DFT results

RPBE ΔSCF on r2SCAN+rVV10 geometries run on clean (110)-oriented RuAl surface, Ru atom (in C14H17Ru; bonded to 8 C, and to 2 Al and Ru of the surface) of reacted Ru(EtCp)2 (split into C14H17Ru (on Al and Ru) and H (on Ru)), areal coverage of 1.00 per square nanometer (remark: its lab check passed, but had no case like this; its calibration, in a metal, may not carry over; other products may be lower; less sure for a transition metal in a compound) finished: core-level Ru 3d5/2 binding energy (from the Fermi level, calibrated to one measured line) = 280.00 eV
PBEsol ΔSCF on r2SCAN+rVV10 geometries run on bare Ru(0001) slab, surface Ru atom (bonded to 9 Ru, and to I of the adsorbate; level with the adsorbate-free surface's top heavy atom; one of 3 alike) beside intact adsorbed EtI, areal coverage of 0.99 per square nanometer (remark: its lab check passed, but had no case like this; at best metastable, as a reacted form is lower) finished: core-level Ru 3d5/2 binding energy (from the Fermi level, calibrated to one measured line) = 279.72 eV, core-level Ru 3d5/2 binding-energy shift (relative to the substrate's own line) = -0.28 eV
PBEsol ΔSCF on r2SCAN+rVV10 geometries run on bare Ir(111), Ru atom (in C5H5Ru; bonded to 5 C, and to 3 Ir of the surface) of the adsorbed product of the step RuCp2 → Ru(C5H5)* + C5H5*, coverage 0.98 per nm² (remark: its lab check passed, but had no case like this; its calibration, in a metal, may not carry over; the product may have lower forms; less sure for a transition metal in a compound) finished: core-level Ru 3d5/2 binding energy (from the Fermi level, calibrated to one measured line) = 279.69 eV
PBEsol ΔSCF on r2SCAN+rVV10 geometries run on bare Mo(110) slab, Ru atom (bonded to 7 C, and to Mo of the surface) of intact adsorbed tricarbonyl(2,3-dimethylbutadiene)ruthenium, areal coverage of 0.89 per square nanometer (remark: its lab check passed, but had no case like this; its calibration, in a metal, may not carry over; at best metastable, as a reacted form is lower; less sure for a transition metal in a compound) finished: core-level Ru 3d5/2 binding energy (from the Fermi level, calibrated to one measured line) = 280.58 eV
HSE06 ΔSCF on r2SCAN+rVV10 geometries run on hydroxylated (-111) surface of monoclinic HfO2 with 2.3 terminal and 2.3 bridging OH groups per nm², Ru atom (bonded to 7 C) of intact adsorbed tricarbonyl(2,3-dimethylbutadiene)ruthenium, areal coverage of 0.76 per square nanometer (remark: its lab check passed, but had no case like this; its calibration, in a metal, may not carry over; less sure for a transition metal in a compound) finished: core-level Ru 3d5/2 binding energy (from the vacuum level of the adsorbate-free surface, calibrated to one measured line) = 287.33 eV
RPBE ΔSCF on r2SCAN+rVV10 geometries run on gaseous (2,4-dimethylpentadienyl)(ethylcyclopentadienyl)ruthenium (Ru(EtCp)(dmpd)), Ru atom (bonded to 10 C), in the isolated-molecule limit (remark: its lab check passed, but lacked some of these elements; its calibration, in a metal, may not carry over; less sure for a transition metal in a compound) finished: core-level Ru 3d5/2 binding energy (from the vacuum level, calibrated to one measured line) = 285.50 eV